When substitutional germanium on the indium site in ordered In0.5Al0.5As [R3m, no. 160] (under -1.2% of biaxial strain in the (0001) plane ({111} on the underlying cubic axes), 1 in 7) is calculated with DFT (PBE), the cell parameter a is 4.156 Å, the cell parameter along the c axis is 20.81 Å, the average of the 4 shortest interatomic distances from the doping site is 2.537 Å and the ΔV/V (per-atom volumes) is 0.210 %.
When a film with its surfaces parallel to the (001) planes of CoFe (about 8 Å thick ({110} on the underlying cubic axes), with Ru for the outermost Fe) is calculated with DFT-LDA, the magnetization M is 0.88 μ_B/atom.
We ran DFT (PBEsol) on a neutral sulfur-on-tin antisite in stannite Cu2HgSnS4 (32-atom cell, from the pure elements) (remark: doubtful: it includes the strain energy of another functional's geometry) and found that its formation energy E_f is 2.94 eV.
When a film with its surfaces parallel to the (110) planes of GaAs (about 10 Å thick, with Sb for the outermost As) is calculated with r2SCAN meta-GGA, the ionization potential is 4.68 eV.
We ran DFT (PBEsol) on a (11-20)-oriented ordered HgS0.6Se0.4 surface [R3m, no. 160] (4.2 Å film) and found that its ionization potential is 5.39 eV.
When substitutional tin on the arsenic site (site 2 of 3) in ordered AlP0.5As0.5 [Cm, no. 8] (1 in 18) is calculated with DFT (PBEsol), the calculated maximum bandgap in the neighbourhood of the Fermi energy is 0.695 eV and the calculated E_LUMO − E_HOMO is 0.000 eV.
We ran DFT (PBEsol) on a neutral selenium-on-gallium antisite (site 4 of 4) in a sheet of ordered GaSe0.75S0.25 (32-atom cell) (remark: doubtful) and found that its ionization potential is 5.44 eV.
When Sc2GaAlSe6 [R3, no. 146] is calculated with DFT (PBE), the calculated energy gap is 0.49 eV.
When a 2D sheet of red HgI2 (1 layer) is calculated with DFT-LDA, the ionization potential is 5.94 eV.
When TaNb3C3 [R3m, no. 160] (under +1.5% of biaxial strain in the (0001) plane (on the ordered crystal's own axes)) is calculated with DFT (PBE), the DOS within ~0.4 eV of E_F is 0.405 states/eV per atom.
We ran DFT-LDA on a neutral tellurium-on-germanium antisite in alpha-GeTe [R3m, no. 160] (32-atom cell, Ge-rich) (remark: doubtful: it includes the strain energy of another functional's geometry) and found that its formation energy E_f is 1.21 eV.
When a (100)-oriented CuNiAl surface [I4mm, no. 107] (7.4 Å film) is calculated with DFT (PBE), the average distance from each atom to its closest neighbor is 2.456 Å, the slab thickness between the outermost nuclei is 6.078 Å and the smallest interatomic separation is 2.430 Å.
We ran DFT (PBE) on a (11-20)-oriented TiTaC surface [P3m1, no. 156] (10.7 Å film) and found that its vacuum work function is 3.41 eV.
When a (010)-oriented GeSi2C2Sn surface [Cm, no. 8] (5.1 Å film) is calculated with DFT (PBEsol), the γ_surf is 1.49 J/m^2.
We ran PW91 on ordered GeSe1.5S0.5 [C2, no. 5] (remark: doubtful: it includes the strain energy of another functional's geometry) and found that its mixing enthalpy with respect to I-42d GeSe2 and I-42d GeS2 is 2.179 meV atom⁻¹.
We ran vdW-DF-cx on a film with its surfaces parallel to the (100) planes of GaSb (about 11 Å thick) and found that its vacuum work function is 4.24 eV.